| compound | space group | system | method | remark | result |
|---|---|---|---|---|---|
| non-crystalline In–Ga–Zn oxide with [In]:[Ga]:[Zn] = 4:1:1 | - | O atom (of a hydroxyl; neighbours Zn at 2.05 Å (which has 4 O), In at 2.16 Å (6 O), In at 2.16 Å (6 O); H at 1.015 Å; 1.01 Å from the defect) at interstitial H (charge +1; as a hydroxyl; nearest metals Zn at 2.2 Å, Zn at 2.3 Å, In at 2.7 Å, In at 2.7 Å and In at 2.8 Å) | r2SCAN with a full core hole | such values missed their lab check; a learned potential made the glass; includes a lasting rearrangement of the glass | change in oxygen K-edge X-ray absorption onset energy from that of the same atom without the defect 1.47 eV; O K-edge NEXAFS centroid shift referenced to the same atom without the defect 1.17 eV |
| Cu2 Lu1 | Imma, no. 74 | r2SCAN structure, axes a < b < c | r2SCAN + spin-orbit coupling | - | mean Fermi velocity v_F 5.93 ×10⁵ m/s |
| the gas-phase dissociative electron attachment e⁻ + TaOI → TaO + I⁻ | - | - | CCSD(T)//ωB97X-D3(BJ) | not checked against measurements; a ground state's spin is unsure | thermodynamic threshold energy at 0 K -0.22 eV |
| glassy InGaZnO4 | - | O atom (bonded to 1 In and 3 Zn; 2.73 Å from the defect) at interstitial H (charge +1; as a hydroxyl; nearest metals Zn at 2.4 Å, Zn at 2.5 Å, Zn at 2.6 Å, In at 2.7 Å and Zn at 2.9 Å) | r²SCAN | such values missed their lab check; a learned potential made the glass; includes a lasting rearrangement of the glass | C_Q (e²qQ/h) of ¹⁷O -2.49 MHz; η (EFG) 0.80 |
| gaseous bis(trimethylsilyl)selenium (Se(SiMe3)2) | - | Se atom (bonded to 2 Si), isolated molecule | PBEsol ΔSCF on r2SCAN+rVV10 geometries | its lab check passed, but lacked some of these elements; its calibration, in a metal, may not carry over | Se 3d5/2 photoelectron peak position on a vacuum-referenced binding-energy scale calibrated with one experimental line 59.69 eV |
| Rh(111)/Si-terminated 3C-SiC(111) coincidence interface containing N | - | one solute atom per 0.75 nm², matched at 4:3 surface cells, rotated by 30°, SiC strained by 0.7% and 0.7% | r²SCAN | not checked against measurements; an idealized interface, with no sites tried inside the SiC | ΔE_seg for the lowest-energy segregation site, bulk Rh interstitial reference (negative = attractive) -1.06 eV |
| first transition state in the aqueous cleavage of the Si-H bond of Si(SiH3)3-H (a cluster model of silicon) by water (helped by ethylenediamine) | - | 3 further explicit waters, etchant at 1 mol/L, associative path; at this point: Si-O forms | ωB97M-V/SMD//B3LYP-D4 | - | Wiberg index of the scissile Si–H bond to the leaving group 0.93; charge of the central Si in Knizia's intrinsic atomic orbital scheme 0.18 e; IAO partial charge of the leaving hydrogen atom -0.13 e; Wiberg index of the developing Si···O bond 0.17 |
| SiOCH model surface of methylated a-SiO2 (2.8 Si-CH3/nm², 1.4 OH/nm²) | - | reaction C-H* + RuO4 → C-(RuO4·H)* at a full inhibitor layer of butanoic acid (bound by nPrCOOH + OH* → C4H7O2* + H2O; 0.7 per nm²), 1.45 nm² cell, gas at 10 Pa | transition-state theory on ωB97M-V//r2SCAN+rVV10 | not checked against measurements; its electronic state is in doubt; one patch of a glass that a learned potential made; the slab may have a lower form; with estimated vibrations | log10(r_net / s⁻¹) per site at 150 °C, competing reactions neglected -9.6; log10(r_net / s⁻¹) per site at 250 °C, competing reactions neglected -7.7; log10(r_net / s⁻¹) per site at 350 °C, competing reactions neglected -6.4 |
| single C dopant replacing a host atom 4.2 Å under the Ru(0001) surface | - | C relaxes off the site | rev-vdW-DF2 | - | C z-coordinate relative to the top atoms of the clean slab (positive towards vacuum) -5.04 Å; shift of C from its lattice site 1.61 Å; C–Ru nearest-neighbour distance 1.98 Å; QTAIM charge of C -0.67 e; maximum host-atom displacement Δr_max 0.11 Å |
| gas-phase silylation MoCp(CO)2(NO) + SiH4 → Mo(SiH3)(CO)2(NO) + CpH | - | - | r2SCAN-D4//ωB97X-D3(BJ) | not checked against measurements | molar reaction enthalpy Δ_rH at T = 298 K 261.8 kJ/mol |
| Ge | - | substitutional H (H(Ge)), charge -3, H relaxed off the site, like an interstitial beside a vacancy | r²SCAN | rough, as its electronic state depends on the k-points | shortest H–Ge distance among the neighbors of H and of its initial site 1.55 Å; H–Ge distance for the 2nd to 4th nearest Ge atoms among the neighbors of H and of its initial site 2.56 Å; interatomic distance between H and the 5th through 7th closest of the germanium atoms adjacent to it or to its unrelaxed position 3.26 Å |
| N1 Ti1 | Fm-3m, no. 225 | oxygen atoms randomly occupying nitrogen lattice sites, 2.9 per 100 lattice sites, or 6% of the N sites, atoms at rest, averaged over directions | PBEsol + Kubo-Greenwood | not checked against measurements | residual electrical resistivity 13.6 micro-ohm cm; residual electrical resistivity normalized by defect concentration 4.7 μΩ cm per % of sites |